Computed values

When the etch step SF4(g) → F (on 2 In) + SF3 (on 1 O) (SF4 breaking its S-F bond) on bare C-type (bixbyite) In₂O₃(111) (simulation box with 1.78 nm² in-plane area) is calculated with r²SCAN+rVV10, the highest occupied level of the slab (before the step, relative to vacuum) is -6.52 eV, the lowest unoccupied level of the slab (before the step, relative to vacuum) is -5.13 eV and the change in the cell's outward dipole (with the products adsorbed, from the surface before the step) is -0.38 e Å. When the reaction Br* + H* → HBr(g) (recombinative desorption) at an adatom and the nearest rest atom (Ge-Br and Ge-H) on otherwise clean Si(111)-2×2 with adatoms (simulation box cross-sectional area: 1.54 nm2) is calculated with r²SCAN+rVV10 (remark: its k-points omit Γ, so the gap may be too wide), the highest occupied level of the slab (before the step, relative to vacuum) is -5.38 eV, the lowest unoccupied level of the slab (before the step, relative to vacuum) is -4.66 eV, the highest occupied level of the slab (after the step, with any gaseous product gone, relative to vacuum) is -5.08 eV and the lowest unoccupied level of the slab (after the step, with any gaseous product gone, relative to vacuum) is -4.36 eV. When the reaction N-SiH2(NHtBu)* + N → N-SiH(NHtBu)* + NH (hydrogen abstraction by a radical; following N-H* + SiH2(NHtBu)2 → N-SiH2(NHtBu)* + tBuNH2; the grafted Si is bonded to one NH of the surface) on β-Si₃N₄(0001) surface with 6.0 NH₂/nm² and 6.0 NH/nm² (simulation box cross-sectional area: 1.50 nm2) is calculated with r²SCAN+rVV10, the highest occupied level of the slab (before the step, relative to vacuum) is -4.35 eV, the lowest unoccupied level of the slab (before the step, relative to vacuum) is -0.59 eV and the change in the cell's outward dipole (at the transition state, from the surface before the step) is -0.11 e Å. When the etch step (*O)2SiCl2 + HCl(g) → (*O)SiCl3 + *OH (HCl breaking the Si-O back bond) on α-quartz SiO2(0001) with 9.7 geminal silanols per nm² (1.44 nm² cell) is calculated with r²SCAN+rVV10, the highest occupied level of the slab (before the step, relative to vacuum) is -8.15 eV, the lowest unoccupied level of the slab (before the step, relative to vacuum) is -1.89 eV and the change in the cell's outward dipole (with the products adsorbed, from the surface before the step) is -0.08 e Å. When the etch step *Sn + *OH + HF(g) + HF(g) → *Sn-F + HF(g) + H2O(g) (HF turning OH into H2O, with a second HF as the proton's relay) on hydroxylated rutile SnO2(110), with 4.7 terminal OH and 4.7 bridging OH per nm² (simulation box with 1.29 nm² in-plane area) is calculated with r²SCAN+rVV10 (remark: sensitive to the slab's thickness), the highest occupied level of the slab (before the step, relative to vacuum) is -7.49 eV, the lowest unoccupied level of the slab (before the step, relative to vacuum) is -5.20 eV and the change in the cell's outward dipole (at the transition state, from the surface before the step) is -0.21 e Å. When the etch step Cl2(g) → Cl (held as an anion, near the surface but with no covalent bond to it) + Cl (on the site's neighbour Si), with the surface's Si-Si parted, and Si-H formed (the first reaction of Cl2 near the Si-Si chain bond of (*Si)(*SiH)2SiH) on Si(110) surface with each topmost Si atom bonded to one H atom (simulation box with 1.25 nm² in-plane area) is calculated with r²SCAN+rVV10 (remark: its k-points omit Γ, so the gap may be too wide), the highest occupied level of the slab (before the step, relative to vacuum) is -5.31 eV and the lowest unoccupied level of the slab (before the step, relative to vacuum) is -3.23 eV. When the reaction N-AlMeCl* + H → N-AlCl* + CH4 (ligand's removal by a hydrogen atom; following N-H* + AlMe2Cl → N-AlMeCl* + CH4; the grafted Al is bonded to one N and one NH2 of the surface) on (NH₂ + H)/AlN(101̄0) at a coverage of one NH₂ on each surface Al and one H on each surface N (simulation box cross-sectional area: 0.93 nm2) is calculated with r²SCAN+rVV10, the highest occupied level of the slab (before the step, relative to vacuum) is -5.77 eV, the lowest unoccupied level of the slab (before the step, relative to vacuum) is -1.58 eV and the change in the cell's outward dipole (at the transition state, from the surface before the step) is -0.38 e Å. When the etch step (*Ge)2(*GeH)Ge(OH) + HBr(g) → (*Ge)2(*GeH)GeBr + H2O(g) (HBr replacing OH) on Ge(100)-(2×1) surface with one OH and one H per dimer (all OH on the same side of the dimer row) (reacting Ge with initial Ge–O 1.80 Å and Ge–Ge 2.44, 2.45, 2.52 Å, 1.80 Å bond cleaved, 1.28 nm² supercell) is calculated with r²SCAN+rVV10 (remark: its k-points omit Γ, so the gap may be too wide), the highest occupied level of the slab (before the step, relative to vacuum) is -5.08 eV, the lowest unoccupied level of the slab (before the step, relative to vacuum) is -3.68 eV, the highest occupied level of the slab (after the step, with any gaseous product gone, relative to vacuum) is -5.35 eV and the lowest unoccupied level of the slab (after the step, with any gaseous product gone, relative to vacuum) is -3.96 eV.